Calculated properties

Compound & Space group & System & Theory & Remark & Computed ε(lowest unoccupied) − ε(highest occupied) [eV] \\
\hline
ZrPtSi & Pnma & Ti substituting for Zr, 12.5% Ti & PBE & - & 0.000 \\
ordered GaTe$_{0.25}$Se$_{0.75}$ & P3m1, no. 156 & neutral Ga on the Te site, 32-atom cell & PBE+D3(BJ) & doubtful: the moment doesn't fit the electron count, so bands are partly filled on this k-mesh & 0.000 \\
InP (indium(III) phosphide) & I-4m2, no. 119 & Pb dopant on an In site, under -0.5% of biaxial strain in the (001) plane, 1 in 16 & PBE0 & doubtful: the step to a band edge, which was taken from another method's bands, may not hold here & 0.424 \\
Al8P3As5 & Pm & neutral As vacancy (site 2 of 5), 32-atom cell & HSE06 & - & 0.000 \\